DFT results

Formula, Case, Functional, Remark, min E_seg vs. interstitial solute in bulk Cu (E_seg < 0: segregation favored) [eV]
H at a Σ = 5 (001) twist boundary in fcc Cu, Γ = 1/0.64 atoms/nm², r2SCAN, this method missed its lab check, -0.19